Within RPBE on rescaled r2SCAN geometries, the C_i-N_i defect pair in cubic cobalt (Co) (Fm-3m) (108-site supercell, C–N distance 4.97 Å, no shared host neighbors, C coordinated by 6 Co and N by 6 Co) (remark: not checked against measurements) is found to have a binding energy (positive for attraction) of -0.004 eV.
The recoil ejection of HfF from the surface of initially bare amorphous HfO2, with O replaced by 2 F at 2.5 per nm² (HfF (bridging ligands included) kicked normal to and out of the surface, 3 Hf-O, 3 Hf-F and 1 F-Hf bonds to the surface, Hf lying 2.83 Å below the top atom, 1.19 nm² lateral cell, 0 K) was studied in r2SCAN molecular dynamics (remark: not checked against measurements; may be off, as the trajectory didn't conserve energy well; it passes close to another atom; a learned potential made the glass; the threshold for a recoil of one of its atoms alone could be quite different), where its threshold kick energy for the Hf to escape as HfF4 equals 17.5 eV.
Within rev-vdW-DF2, the decomposition of CO* into C* and O* over Ir(111) with a pre-existing adlayer of 3.9 CO/nm² (1.03 nm² surface supercell) (remark: this method missed its lab check on clean surfaces' barriers) is found to have an activation energy from the adsorbed reactant of 3.15 eV, a reverse barrier referenced to the products adsorbed separately of 1.97 eV, a TS energy vs. gas-phase reactant of 1.23 eV and a change in transition-state energy from the clean surface, with both energies relative to the gas of 0.28 eV.
The (P_C–B_C) defect complex in 4H-silicon carbide (4H polytype, charge +1, spin 1/2, on the quasi-cubic site of C and the quasi-cubic site of C, about C1 symmetry, nucleus: Si with 4 C at 1.88 to 1.90 Å, 4.76 Å from the atom with the most spin) was studied in r2SCAN on HSE06 geometries (remark: the isotropic part lacks core polarization), where its ²⁹Si isotropic hf coupling (A_xx + A_yy + A_zz)/3 equals -6.40 MHz and its anisotropic ²⁹Si hyperfine constant b (A∥ = a + 2b) equals -2.98 MHz.
An O atom (bonded to 3 Ga; 3.10 Å from the defect) at interstitial H (charge -1; as a hydroxyl; nearest metals Ga at 2.5 Å, Ga at 2.5 Å, Ga at 2.6 Å, Ga at 2.6 Å and Ga at 2.9 Å) in amorphous In-Ga oxide (In:Ga = 1:5) was studied in r²SCAN (remark: such values missed their lab check; a learned potential made the glass; metals trap two of the electrons, and in HSE06 such forms are almost never as stable as charge +1; includes a lasting rearrangement of the glass), where its oxygen-17 quadrupolar coupling C_Q equals 5.12 MHz and its EFG asymmetry parameter η equals 0.42.
Within PBEsol ΔSCF on HSE06 geometries, an O atom (bonded to 2 Si at 1.65 Å with an angle of 149°; 3.5 Å from the defect's centre; 0.2 Å into the Si from the interface) at an O vacancy (charge 0; 2.8 Å into the amorphous Al2O3 from the interface) in a stack of Al2O3/Si(001) stack (remark: atoms' shifts narrowly missed their lab check; one small model of the interface; includes this model's interface dipole) is found to have an oxygen 1s binding energy minus its average over the interior of the amorphous Al2O3 lacking the defect of -0.40 eV, an initial-state contribution to the O 1s core-level shift relative to the mean line position inside defect-free amorphous Al2O3 of 0.47 eV and a core-hole relaxation contribution to the O 1s chemical shift vs. the defect-free a-Al2O3 interior average of -0.87 eV.
interstitial F in amorphous In-Zn oxide (In:Zn = 5:1) (mean over sites) was studied in DD-PBE0 (remark: a learned potential made the glass; not checked against measurements; a lower hop is often missed; one hop doesn't show how mobile it is), where its lowest single-hop migration barrier of F, charge -1 equals 0.99 eV.
Within binary-encounter-Bethe (BEB) theory on Hartree-Fock orbitals with an ωB97M-V threshold, gaseous TaCl3(OiPr)2 (name: trichlorodiisopropoxotantalum) (remark: not checked against measurements) is found to have a 100 eV total electron ionisation (EI) cross-section of 29.7 Å², a 200 eV total electron ionisation (EI) cross-section of 23.9 Å², a 500 eV total electron ionisation (EI) cross-section of 14.2 Å² and a 1000 eV total electron ionisation (EI) cross-section of 8.61 Å².
Within r2SCAN+rVV10, the band of the Si-O stretch of O bonded to Hf and Si (one mode per cell) at the reacting site before the step O-Hf(C5H5)(NMe2)(OH)* + H2O → O-Hf(C5H5)(OH)2* + HNMe2 (earlier: HfCp(NMe2)3 binds at O-H and loses NMe2 as HNMe2, then H2O replaces the grafted group's NMe2 with OH, releasing HNMe2) on α-cristobalite SiO2(101) with 4.9 single silanols per nm² (1.6 nm² cell) is found to have a mean length of the bonds involved in the stretch of 1.600 Å, a longitudinal interatomic force constant (Cartesian IFC) of the bond of 28.5 eV/Å² and a band composition (share of the assigned motion) of 69 %.
Within RPBE//rev-vdW-DF2, the reaction Al(CH3)2Cl* → Al(CH3)Cl* + CH3* on Al-terminated RuAl(100) precovered with 2.5 (EtCp) per nm² (1.61 nm² surface supercell) (remark: the barrier may be too high, as the path starts above the reactants' lowest state; the saddle has no imaginary mode on a rigid slab; the layer rearranges into a higher form than its reference, and a lower one may exist; the search may have missed a lower arrangement of the layer; the clean surface's cell may differ in width) is found to have a change in transition-state energy from the clean surface, with both energies relative to the gas of 2.23 eV.
Within r²SCAN, cubic silver (Ag) (Fm-3m) (under (001)[110] shear, all other stress components relaxed) (remark: past the first instability in r2SCAN) is found to have a minimum phonon frequency over q-points commensurate with a small supercell at a shear strain of 14% (excluding acoustic modes at Γ, imaginary given as negative) of 0.82 THz and a minimum phonon frequency over q-points commensurate with a small supercell at a shear strain of 17.5% (excluding acoustic modes at Γ, imaginary given as negative) of -0.40 THz.
An ordered monolayer of the phosphonic acid C7H9O3P (R-PO(OH)2 → RPO3H* + ½ H2, R = benzyl) on pristine Al(111) (3.63 molecules/nm², 1 per cell) was studied in rev-vdW-DF2 (remark: not checked against measurements), where its Φ_bare equals 4.25 eV.
Within rev-vdW-DF2, the sublimation Hf2(C7H17N2O)2(OEt)6(s) → Hf2(C7H17N2O)2(OEt)6(g) (C7H17N2O has SMILES CN(C)CC([O-])CN(C)C) (molecular crystal, space group P-1, 2 formula units per primitive cell, hypothetical packing copied from the Ti analogue, an ordered model of a disordered crystal) (remark: this method missed its lab check on differences between like compounds; this functional's sublimation energies depend on the pseudopotentials) is found to have an electronic energy change on sublimation (no vibrational terms) of 196.6 kJ/mol, an estimated sublimation enthalpy ΔH_sub at 298 K (static ΔE_sub − 2RT) of 191.6 kJ/mol, a cohesive energy of the crystal relative to unrelaxed molecules of 206.7 kJ/mol and an intramolecular energy change on going from the crystal conformation to the relaxed gas-phase conformation of -10.2 kJ/mol.
Within ωB97M-V//r2SCAN+rVV10, SiH2Cl2 adsorbed on GaN(10-10), with one F on each top Ga and one H on each top N (coverage 1.01 per nm², reacted: split into SiH2FCl (with F from the surface, unbound) and Cl (on Ga), 1 Si-Cl bond opened) (remark: not checked against measurements; other products may be lower) is found to have an energy change on reactive adsorption of the gas-phase molecule (negative if exothermic) of -1.43 eV.
Within r2SCAN+rVV10, an MFM capacitor at V = 0 (film: Pca21 HfO2 (001), both electrodes: Mo (110)) (8 cation planes thick, bcc Mo strained to fit the film, abrupt single-domain model, polarization counted from cubic fluorite, polarized from bottom to top, with one O moved from the film's outermost layer into the electrode at the bottom interface, one per 79 Å², neutral cell, planes counted from the interface that the polarization points away from) (remark: not checked against measurements) is found to have a local band energy relative to E_F in cation plane 1, with the defect minus without of 0.02 eV, a local band energy relative to E_F in cation plane 2, with the defect minus without of -0.06 eV, a local band energy relative to E_F in cation plane 3, with the defect minus without of -0.07 eV, a local band energy relative to E_F in cation plane 4, with the defect minus without of -0.05 eV, a local band energy relative to E_F in cation plane 5, with the defect minus without of -0.04 eV and a local band energy relative to E_F in cation plane 6, with the defect minus without of -0.03 eV.
Within r2SCAN ΔSCF on r2SCAN+rVV10 geometries, a surface In atom (bonded to 6 O; 1.0 Å below the adsorbate-free surface's top heavy atom) beside reacted WF6 (split into F5W (on In and O) and F (on In)) on uncovered (111) face of In2O3 in its bixbyite form (adsorbed at a surface density of 0.56 × 10¹⁴ per cm²) (remark: its lab check passed, but had no case like this; its calibration, in a metal, may not carry over; other products may be lower) is found to have an E_B(In 3d5/2) (adsorbate-free surface E_vac = 0, calibrated to one experimental line) of 449.45 eV.
the reaction 1/2 [Cu(Me-amd)]2(g) + 1/4 O3(g) → Cu(s) + 3/4 HMe-amd(g) + 1/4 CH3NC(CH3)NCO(g) + 1/4 O2(g) (HMe-amd: N,N'-dimethylacetamidine, Me-amd: N,N'-dimethylacetamidinate) was studied in r2SCAN+rVV10//rev-vdW-DF2 (remark: this method missed its lab check, putting depositions too far uphill), where its ΔE_el for the reaction equals -1.37 eV, its Gibbs free energy of reaction at 200 °C and 1 bar partial pressure of each gas equals -1.85 eV, its Gibbs free energy of reaction at 300 °C and 1 bar partial pressure of each gas equals -1.94 eV and its Gibbs free energy of reaction at 400 °C and 1 bar partial pressure of each gas equals -2.04 eV.
The (Y_Hf–La_Hf) defect complex in zircon-type hafnium silicate (charge 0, spin 1, about C1 symmetry, nucleus: O with 1 Si at 1.62 Å, 1 Hf at 2.15 Å and 1 Y at 2.60 Å, 6.67 Å from the atom with the most spin) was studied in HSE06 (remark: the defect's images may have set the spin's place), where its ¹⁷O isotropic hyperfine coupling constant equals -16.3 MHz, its anisotropic ¹⁷O hyperfine coupling constant b (A∥ = a + 2b) equals -37.9 MHz, its C_Q(¹⁷O) equals -8.18 MHz, its EFG asymmetry parameter η equals 0.84, its net spin within the atom's Voronoi cell equals 0.461 electrons and its l = 0 projected spin population in the atom's PAW sphere equals 0.008 electrons.
Within r2SCAN+rVV10, the band of the bend of SiH bonded to three Si (2 modes per cell) beside the reacting site before the step H2O(g) → OH* + H* (at the two atoms of one dimer (bare Si and bare Ge)) on Si (001) (2×1 phase, H-capped elsewhere) (2.4 nm² supercell) (remark: not checked against measurements) is found to have an IR intensity per cell with the field normal to the surface of 0.2 km/mol.
Pd_Cd in cubic ordered Mg0.75Cd0.25Te (P-43m) (ordered alloy, under the most favorable growth conditions for the defect, Δμ_Pd = -0.45 eV and Δμ_Cd = -0.74 eV relative to the elemental phases) was studied in r2SCAN+rVV10 with HSE06 band edges (remark: not checked against measurements), where its formation energy E_f of the defect with charge +2 for a Fermi level at the top of the valence band equals 1.55 eV, its formation energy E_f of the defect with charge +1 for a Fermi level at the top of the valence band equals 1.35 eV, its formation energy E_f of the defect with charge 0 for a Fermi level at the top of the valence band equals 1.90 eV, its formation energy E_f of the defect with charge -1 for a Fermi level at the top of the valence band equals 3.33 eV, its formation energy E_f of the defect with charge -2 for a Fermi level at the top of the valence band equals 5.74 eV and its formation energy for E_F in the middle of the band gap equals 1.90 eV.
The step edge parallel to [1-12] between (110) terraces of cubic rhodium metal (Rh) (Fm-3m) (non-reconstructed (5 3 -1) vicinal slab, 1 ML step height, 4.4 Å terrace width) was studied in RPBE on rescaled PBEsol geometries (remark: rough, as it depends on the slab's thickness; such dipoles came out smaller than the few measured ones), where its step-edge dipole p_step per unit cell along the step (positive if the work function drops) equals -0.025 D.
Mo(C6H6)(CO)3 on CO/Mo(110) at a precoverage of 9.1 CO/nm² (1.75 nm² surface supercell) was studied in rev-vdW-DF2, where its shortest bond between an Mo atom of the adsorbate and an Mo atom of the surface equals 2.84 Å, its shortest C–Mo bond length between adsorbate and surface equals 2.17 Å, its shortest O–Mo bond length between adsorbate and surface equals 2.10 Å, its longest Mo-C bond length in the adsorbate equals 2.43 Å, its length of the longest C-C bond within the adsorbed species equals 1.42 Å and its longest C-O bond length in the adsorbate equals 1.35 Å.
Co_3 cluster on TiN(111) with a full O termination in N lattice positions, H on every third O (lowest-energy geometry found, no chemical reaction with the support) was studied in RPBE (remark: the same calculation in r2SCAN+rVV10 missed its lab check; rests on an intact structure that is metastable against reacting with the surface; an idealized termination), where its average adatom–adatom binding energy per atom of the cluster, isolated-adatom reference (positive = attractive) equals 0.91 eV, its energy required to detach a single atom from the cluster onto the bare surface as an isolated adatom equals 1.50 eV, its energy per atom above the bulk-metal reference equals 2.38 eV and its energy released per atom on forming the adsorbed cluster from free gas-phase atoms (positive if exothermic) equals 1.97 eV.
an S vacancy decorated with 2 H atoms in the interfacial region of amorphous Al2O3 on monolayer MoS2 (1.5 Å from interface 1, on the MoS2 monolayer side) was studied in HSE06+D3(BJ) (remark: one site in one model; this method missed its lab check), where its isotropic HFCC (95Mo) of the atom with the largest spin population, charge state +1 equals 48.7 MHz.